We ran optB88-vdW on cubic TaRhNi₄ in No. 216 (under biaxial strain of -1% in the (111) plane) and found that its N(E) within ~0.2 eV of EF is 1.085 states/eV per atom.
We ran r²SCAN on rhombohedral HfSTe in No. 166 (remark: doubtful: it includes the strain energy of another functional's geometry) and found that its ΔEf is -1.4 eV atom⁻¹.
When trigonal Co₇Ni₂Cu in No. 156 (under an applied pressure of 12 GPa) is calculated with GGA-PBEsol, the a-axis length is 2.418 Å, the lattice constant c is 19.68 Å, the density ρ is 9.891 g/cm3, the mean nearest-neighbour (NN) spacing is 2.386 Å, the minimum distance from Cu to its nearest neighbors is 2.418 Å and the longest Cu–neighbour distance in the first coordination sphere is 2.480 Å.
We ran rVV10 on O in P42/mnm (at 3 GPa) and found that its highest spin moment of any atom is 0.812 Bohr magnetons.
When orthorhombic Ag₂AsOF₅ in No. 44 is calculated with HSE06, the calculated VBM–CBM gap is 3.3 eV.
When orthorhombic Ba₂HfOS₃ in No. 71 (under biaxial strain of -0.5% in the (001) plane) is calculated with vdW-DF-cx, the calculated VBM–CBM gap is 1.5 eV.
When monoclinic C₁₄H₈Se₂ in No. 14 (under biaxial strain of -1% in the (100) plane) is calculated with rVV10, the harmonic average of the effective mass of holes over crystal directions is 2.076 m_e, the strain energy Es is 0.193 meV per atom and the mean in-plane normal stress in the tension-positive convention is -0.282 GPa.
We ran WC on tetragonal ScRuAl₅ in No. 123 and found that its N(E) within ~0.2 eV of EF is 0.373 states/eV per atom.
We ran r²SCAN on SrLaGa8 in C2/m (+0.5% biaxial strain in the (001) plane) and found that its a-axis length is 11.34 Å, its lattice constant b is 4.487 Å, its lattice constant c is 8.890 Å, its density ρ is 6.270 g/cm3, its mean nearest-neighbour (NN) spacing is 2.715 Å and its minimum distance from Ga to its nearest neighbors is 2.498 Å.
We ran LDA on TaW2 in Fd-3m and found that its polycrystalline Poisson's ratio ν (Hill average) is 0.370, its polycrystalline longitudinal elastic wave velocity vl is 4.671 km s⁻¹, its polycrystalline shear wave velocity is 2.120 km s⁻¹ and its elastic-constant Debye temperature TD is 278.3 K.
When rhombohedral NpO₂F₂ in No. 166 (ε = +3% along [112̄0], all other strain components zero) is calculated with MACE-MPA-0+D3(BJ) (machine-learned potential), the lowest ω_opt(Γ) (< 0 if imaginary) is 136.2 cm⁻¹.
We ran SevenNet-0 (machine-learned potential) on orthorhombic CuAgF₂ in No. 51 (remark: doubtful: it relaxed to a cell whose proportions differ from the given one's by over 8%) and found that its ΔEf is -0.9 eV atom⁻¹.
When In5AlP5As in P3m1 (on the lattice of In5AlP5Sb) is calculated with evGW0@PBEsol, the calculated Eg (direct) is 0.798 eV.
When tetragonal CsFe₂Bi₂ in No. 139 is calculated with r²SCAN, the ΔEf is 0.1 eV atom⁻¹.
When Fe7Si in I4/mmm is calculated with GGA-PBEsol, the ΔEf is -0.2 eV atom⁻¹.
When Lu6WO12 in R-3 is calculated with optB86b-vdW (remark: doubtful: it includes the strain energy of another functional's geometry), the ΔEf is -3.5 eV atom⁻¹.
When hexagonal ScPdGa in No. 187 is calculated with GGA-PBEsol, the cell volume per atom is 17 Å³/atom.
When cubic perovskite RbUO₃ is calculated with SevenNet-l3i5 (machine-learned potential), the lowest ω_opt(Γ) (< 0 if imaginary) is 98.53 cm⁻¹.
When tetragonal W₈Re in No. 139 (constrained to the Nb₈Re lattice) is calculated with HSE06, the calculated VBM–CBM gap is 0.0 eV.
We ran GGA-PBEsol on hexagonal ReFe₆Ge₆ in No. 191 and found that its cell volume per atom is 13 Å³/atom.
We ran LDA on tetragonal CdHgZn₂S₄ in No. 121 (remark: doubtful: it includes the strain energy of another functional's geometry) and found that its ΔEf is -0.7 eV atom⁻¹.
We ran r²SCAN on tetragonal Ta₈Re in No. 139 and found that its calculated VBM–CBM gap is 0.0 eV.
When trigonal Ce₂O₂S in No. 164 (under biaxial strain of +3% in the (0001) plane) is calculated with GGA-PBEsol (remark: doubtful: the smearing may have much effect on the result), the magnetic moment is 0.4 μB per atom.
We ran PET-OMAD-S (machine-learned potential) on Cd4HgZnSe6 in P3m1 and found that its lowest ω_opt(Γ) (< 0 if imaginary) is 18.47 cm⁻¹.
We ran SOGGA on tetragonal RhNi₆Au in No. 123 and found that its calculated VBM–CBM gap is 0.0 eV.
When hexagonal W₂MoSe₄Te₂ in No. 187 is calculated with vdW-DF-cx (remark: doubtful: it includes the strain energy of another functional's geometry), the ΔEf is -0.4 eV atom⁻¹.
We ran GGA-PBEsol on rhombohedral Mg₂ZrTiO₆ in No. 146 (ε_biax = +2.4% in the (112̄0) plane, all other strains zero) and found that its harmonic average of the effective mass of holes over crystal directions is 1.941 m_e, its strain energy Es is 13.16 meV per atom and its mean in-plane normal stress in the tension-positive convention is 8.118 GPa.
We ran r²SCAN on trigonal Ca₃Nb₂TiO₉ in No. 164 and found that its cell volume per atom is 12 Å³/atom.
When tetragonal Ta₅Cr₄ in No. 139 (constrained to the Ta₅W₄ lattice) is calculated with r²SCAN, the N(E) within ~0.2 eV of EF is 0.996 states/eV per atom.
When tetragonal Ba₂MgF₆ in No. 139 is calculated with GGA-PBEsol, the bulk modulus K is 65 GPa.
When cubic Mg₄Co₈Al₃Si in No. 221 (constrained to the Mg₄Rh₈Al₃Si lattice) is calculated with HSE06, the calculated VBM–CBM gap is 0.0 eV.
When cubic Na₂CaGe in No. 225 is calculated with r²SCAN, the effective mass of electrons is 0.29 m_e.